First-principles data

* a free-standing (100) film of 6 cation layers cut from monoclinic (P21/c) HfO2, at -3% biaxial strain, bare: r2SCAN+rVV10 (remark: not checked against measurements) mean cation Bader charge in cation layer 1 (counted from the surface, mean of both faces) 2.57 e, mean cation Bader charge in cation layer 2 (counted from the surface, mean of both faces) 2.64 e, mean cation Bader charge in cation layer 3 (counted from the surface, mean of both faces) 2.64 e
* free-standing (-101) slab of monoclinic (P21/c) ZrO2 with 8 cation layers, with 1 × (O added as a peroxide) on each face per 35 Å² cell: r2SCAN+rVV10 (remark: not checked against measurements) mean cation Bader charge in cation layer 1 (counted from the face with the higher vacuum level) 2.61 e, mean cation Bader charge in cation layer 2 (counted from the face with the higher vacuum level) 2.68 e, mean cation Bader charge in cation layer 3 (counted from the face with the higher vacuum level) 2.67 e, mean cation Bader charge in cation layer 4 (counted from the face with the higher vacuum level) 2.68 e, mean cation Bader charge in cation layer 5 (counted from the face with the higher vacuum level) 2.67 e, mean cation Bader charge in cation layer 6 (counted from the face with the higher vacuum level) 2.67 e
* a free-standing (001) film of 6 cation layers cut from brookite (Pbca) TiO2, indexed on a 9.2 × 5.4 × 5.1 Å cell, with 5 HF taken up on each face per 50 Å² cell: r2SCAN+rVV10 (remark: not checked against measurements) mean cation Bader charge in cation layer 1 (counted from the surface, mean of both faces) 2.40 e, mean cation Bader charge in cation layer 2 (counted from the surface, mean of both faces) 2.34 e, mean cation Bader charge in cation layer 3 (counted from the surface, mean of both faces) 2.35 e
* unsupported 5-cation-layer Hf0.5Zr0.5O2 (011) slab cleaved from the antipolar Pbca phase, indexed on a 10.0 × 5.2 × 5.1 Å cell, Hf and Zr in alternate planes, bare: r2SCAN+rVV10 (remark: not checked against measurements; it may have no barrier to the lower form; only metastable) mean cation Bader charge in cation layer 1 (counted from the face with the higher vacuum level) 2.58 e, mean cation Bader charge in cation layer 2 (counted from the face with the higher vacuum level) 2.65 e, mean cation Bader charge in cation layer 3 (counted from the face with the higher vacuum level) 2.67 e, mean cation Bader charge in cation layer 4 (counted from the face with the higher vacuum level) 2.65 e, mean cation Bader charge in cation layer 5 (counted from the face with the higher vacuum level) 2.57 e